According to PET-OMAD-S (machine-learned potential), Y substituting for Zr (6-fold site) in Zr3AlC2 MAX phase (P63/mmc) (1 in 18) has a substitutional energy of 1.60 eV. According to r2SCAN+SOC, ScPtPdIn (F-43m, No. 216) (remark: doubtful: it includes the strain energy of another functional's geometry) has an E_form of -0.97 eV per atom. At the LDA level, a neutral S-on-In antisite (site 2 of 2) in In2Ga2S3Se (R3m) (32-atom cell) (remark: doubtful) shows a total spin moment m_s of the cell of 0.000 Bohr magnetons and a maximum site-projected spin moment of 0.000 Bohr magnetons. At the WC level, As substituting for N (site 3 of 5) in Hf3Zr3CN5 (Pmm2) (1 in 10) shows a DOS within ~0.4 eV of E_F of 0.293 states/eV per atom.